DFT results

Formula  Symmetry  Method  Remark  Result  measured
trigonal CaO₂Tl₂  P3̄m1, no. 164  HSE  -  calculated Eg (direct) 2.53 eV  -
orthorhombic CsO₂Sc  Cmce, no. 64  GGA-PBE  -  mean atomic volume 23.1 Å^3/atom  -
trigonal niobium dioxide fluoride (NbO₂F)  P3₁21, no. 152  r²SCAN  -  formation energy from the elements -3.10 eV/atom  -
alpha-diiron trioxide  R3̄c, no. 167  r2SCAN linear response  -  linear-response magnon bandwidth W 161 meV; Weiss temperature from linear-response exchange parameters -1325 K; magnon velocity from linear response 49.5 km s⁻¹; mean-field T_N from linear-response exchange constants 1385 K  Curie-Weiss temperature -2000 K (hematite)
KNbO3  Pm-3m  GGA-PBE  -  modulus of rigidity 114 GPa; Young's modulus (Y) 281 GPa  -
Pr6Fe13Pd  I4/mcm  r²SCAN  4f moments left out  total magnetic moment per atom 0.00 μB per atom  -
A15 V3Au  Pm-3n  r²SCAN  -  ρ 9.97 g/cc; formation energy with respect to competing phases -27 meV/atom; cohesive energy (E_coh) 4.48 eV/atom; DOS at EF 1.23 per eV per atom  -
Ba2YWO6  Fm-3m  r²SCAN  the magnetic order is undecided  largest local moment 0.25 Bohr magnetons; saturation magnetic polarisation Js 0.00 T; absolute spin polarisation at the Fermi level 0.0 %; energy of the lowest non-ferromagnetic order relative to the ferromagnetic state -14 meV per magnetic atom  -
orthorhombic Bi₃Ca₂Rb₃Sr  Pmmn, no. 59  GGA-PBE  -  calculated band gap Eg 0.77 eV  -
tetragonal cesium orthophosphate (Cs₃PO₄)  I4̄2m, no. 121  r²SCAN  -  mean atomic volume 22.9 Å^3/atom  -
TiNb2Br6  P-1  r2SCAN+D4  -  ρ 5.03 g/cc; formation energy with respect to competing phases 27 meV/atom  -
orthorhombic AgCs₃Te₂  Cmcm, no. 63  GGA-PBE  -  mean atomic volume 47.2 Å^3/atom  -
orthorhombic RbSbSn  Imm2, no. 44  HSEsol  -  calculated Eg (direct) 0.62 eV; ρ 5.10 g/cc  -
orthorhombic BLiRh  Fddd, no. 70  r²SCAN  -  formation energy from the elements -0.32 eV/atom  -
rhombohedral EuSrTe₂  R3̄m, no. 166  r²SCAN  -  mean atomic volume 36.6 Å^3/atom  -
cubic PdRuZr₂  Fm3̄m, no. 225  GGA-PBE  -  K0 159 GPa  -
monoclinic Na₂O₆TeTh  P2₁, no. 4  HSE  -  calculated band gap Eg 4.87 eV  -
α-PbF2  Pnma  PBE0  -  formation energy from the elements -2.40 eV/atom  formation enthalpy -664 kJ/mol, or -2.294 eV/atom (orthorhombic)
hexagonal GeIrY  P6̄m2, no. 187  GGA-PBE  -  mean atomic volume 19.9 Å^3/atom  -
rhombohedral AlNaS₂  R3̄m, no. 166  a learned potential, at 300 K with vibrations, on a structure that the potential relaxed and DFT didn't  -  V(300 K) from an ML potential including phonons 17.89 Å^3/atom  -
MnVO3  Cc  r2SCAN+U  -  ρ 4.93 g/cc  -
EuIrSb  Pnma  r²SCAN  -  mean atomic volume 22.4 Å^3/atom  -
cubic BeCu₂Mn  Fm3̄m, no. 225  r²SCAN  -  largest local moment 3.63 Bohr magnetons; saturation magnetic polarisation Js 0.95 T; absolute spin polarisation at the Fermi level 29 %; energy of the lowest non-ferromagnetic order relative to the ferromagnetic state 67.1 meV per magnetic atom  -
tetragonal Sb₄Sm₂Zn  P4̄m2, no. 115  r²SCAN  -  ρ 7.46 g/cc; DOS at EF 0.321 per eV per atom  -
cubic GdH₆Mn₂  F4̄3m, no. 216  r²SCAN  -  modulus of rigidity 50 GPa; Young's modulus (Y) 127 GPa  -
trigonal O₈Rb₃ScV₂  P3̄m1, no. 164  HSE  -  calculated Eg (direct) 4.83 eV  -
LiTl2InF6  Fm-3m  r2SCAN+rVV10  -  formation energy from the elements -2.59 eV/atom  -
LuMnFe  P-3m1  r²SCAN  -  formation energy from the elements -0.04 eV/atom  -
SrCaSeS  P4/mmm  vdW-DF-cx  -  calculated Eg (direct) 2.18 eV  -
triclinic Fe₉Li₁₀O₁₉  P1̄, no. 2  r2SCAN+U  -  formation energy with respect to competing phases 48 meV/atom  -
hexagonal Mg₆NdPt₃  P6̄m2, no. 187  r²SCAN  -  mean atomic volume 20.6 Å^3/atom  -
orthorhombic Na₂O₂Pt  Immm, no. 71  r²SCAN  -  K0 79 GPa  -